Computed values

According to hybrid DFT (HSE06), Si-site P (P_Si) in low quartz (SiO2) (charge-state-specific ground-state geometry) (remark: not checked against measurements) has a (+1/-1) charge transition level above the VBM at -1.5% hydrostatic volume change of 5.904 eV, a (+1/-1) charge transition level above the VBM at +1.5% hydrostatic volume change of 5.837 eV, an ε(+1/-1) − E_VBM at -2% biaxial (001) strain of 5.995 eV, an ε(+1/-1) − E_VBM at +2% biaxial (001) strain of 5.711 eV, a (+1/-1) charge transition level above the VBM at -1% strain under uniaxial stress along [100], most favorable defect orientation of 5.902 eV and a (+1/-1) charge transition level above the VBM at +1% strain under uniaxial stress along [100], most favorable defect orientation of 5.823 eV. According to r²SCAN+rVV10//rev-vdW-DF2, the CH3CNCH3 + O → CH3NCCH2 + OH reaction with all species adsorbed on Cu(111) (remark: the same calculation in rev-vdW-DF2 missed its lab check) has an activation energy relative to the separately adsorbed reactants of 0.68 eV. According to ωB97M-V//r²SCAN+rVV10, C2H6 on a fluorinated monoclinic HfO2(001) slab with 7.6 F in bridging sites per nm² (associative (non-dissociative) adsorption at 0.95 nm⁻²) (remark: not checked against measurements; one of several forms of this termination; the surface is metastable, as it has a lower form) has a ΔE_ads (negative means binding) of -0.41 eV. At the B2GP-PLYP-D3(BJ)//ωB97X-D3(BJ) level, the gas-phase ion-pair formation e⁻ + GeCl3(NMe2) → GeCl3⁻ + NMe2⁺ + e⁻ (remark: not checked against measurements; a ground state's spin is unsure; the ion is taken intact, though it has a lower isomer) shows a minimum energy thermochemically required for the reaction at 0 K of 8.15 eV. At the r²SCAN+rVV10 level, the short-circuited IrO2(100)/Pca2_1-Hf0.5Zr0.5O2(001)/IrO2(100) heterostructure with each electrode terminated by its O plane (4 cation planes thick, ordered alloy, rutile IrO2 strained to fit the film, abrupt single-domain model, polarization counted from cubic fluorite, polarity named as it started, planes counted from the interface that the polarization points away from) (remark: not checked against measurements; the film distorted out of its phase) shows a plane-resolved DOS at E = EF in cation plane no. 1 of 0.052 per eV per cation, a plane-resolved DOS at E = EF in cation plane no. 2 of 0.0030 per eV per cation, a plane-resolved DOS at E = EF in cation plane no. 3 of 0.0031 per eV per cation and a plane-resolved DOS at E = EF in cation plane no. 4 of 0.048 per eV per cation. At the HSE06 on r²SCAN geometries level, a Ga atom (neighbours O at 1.86, 1.92, 1.93 and 2.20 Å; H at 1.59 Å; nearest metal Zn at 2.94 Å; 1.59 Å from the defect) at interstitial H (charge -1; as H on metal; nearest metals Ga at 1.6 Å, Zn at 2.3 Å, Zn at 2.5 Å, In at 3.1 Å and Ga at 3.1 Å) in amorphous InGaZnO4 (cooled at 270 K/ps) (remark: such values missed their lab check; a learned potential made the glass; usually not the lowest form at this charge) shows a C_Q(⁷¹Ga) of -26.4 MHz and a η (EFG) of 0.55. According to DD-RSH-CAM, interstitial Pd in B-Ta2O5 in C2/c (remark: a lower state may be missing; less sure for a partly filled d or f shell; a charge may not be stable; this method missed its lab check) has a (4+/3+) charge transition level above the VBM of 2.20 eV, a (4+/3+) charge transition level below the CBM of 3.45 eV, a (3+/2+) charge transition level above the VBM of 2.36 eV and a (3+/2+) charge transition level below the CBM of 3.29 eV. At the rev-vdW-DF2 level, cyclopentadiene adsorbed on Ni(111) (remark: this method missed its lab check) shows a binding energy to the surface (negative if bound) of -1.73 eV and a ΔEf [CH4(g)/H2(g) reference] of 4.27 eV.